Simulation summary

Compound  System  Method  Remark  Core-level Te 3d binding-energy shift (relative to the perfect crystal) [eV]
CdTe  P_Te, charge -1, atom: Te with 4 Cd at 2.83 to 2.90 Å, 4.6 Å from the defect  HSE06 ΔSCF on r2SCAN geometries  such values missed their lab check, which had only other elements  -0.31